Calculated properties

At the SCAN+rVV10 level, zirconium platinum nickel germanide (Zr$_{2}$PtNiGe$_{2}$) (space group R3m) shows a formation energy from the elements of -1.10 eV per atom.
At the PBEsol level, lithium gold antimonide (LiAuSb$_{2}$) (space group C2/m) (remark: doubtful: it relaxed to a cell whose proportions differ from the given one's by over 8%) shows a formation energy from the elements of -0.25 eV per atom.
According to rVV10, Zr$_{3}$S$_{4}$Te$_{2}$ (space group P$\bar{3}$m1) has a formation energy from the elements of -1.41 eV per atom.
According to OFR2, barium sodium nitride (BaNaN) (space group I4mm) has a formation energy from the elements of 0.20 eV per atom.
At the HSE06 level, titanium nitride (Ti$_{3}$N) (space group R$\bar{3}$c) shows a formation energy from the elements of -1.06 eV per atom.
At the r2SCAN level, ordered Sn$_{0.1}$Ge$_{0.9}$ (space group Cm) shows a formation energy from the elements of 0.02 eV per atom.
According to r2SCAN, Zn$_{3}$Al$_{3}$SbAs$_{2}$Se$_{3}$ (space group Cm) has a formation energy from the elements of -0.67 eV per atom.
At the HSE06 level, intermetallic Nb$_{3}$Co (space group Pm$\bar{3}$n) (remark: doubtful: it includes the strain energy of another functional's geometry) shows a formation energy from the elements of 0.13 eV per atom.
According to r2SCAN+SOC, intermetallic LaCuGa$_{2}$Al$_{4}$ (space group P4/mmm) has a formation energy from the elements of -0.45 eV per atom.
According to PET-OMat-S (machine-learned potential), tin lead silicide (SnPbSi$_{2}$) (space group R3m) has a formation energy from the elements of 0.31 eV per atom.
At the AM05 level, ordered NaGaS$_{0.5}$Se$_{1.5}$ (space group C2) shows a formation energy from the elements of -0.86 eV per atom.
At the RPA@r2SCAN level, ReVB2 (space group Amm2) shows a formation energy from the elements of -0.55 eV per atom.
At the PBEsol level, CaLaIn4 (space group Imm2) shows a formation energy from the elements of -0.50 eV per atom.
At the LDA level, ZrMo$_{3}$S$_{5}$Te$_{3}$ (space group P3m1) (remark: doubtful: it includes the strain energy of another functional's geometry) shows a formation energy from the elements of -0.83 eV per atom.
According to r2SCAN, ZnGaSn (space group Fmmm) has a formation energy from the elements of 0.19 eV per atom.
According to PBEsol, BaGeP$_{2}$Se$_{8}$ (space group C2/m) has a formation energy from the elements of -0.35 eV per atom.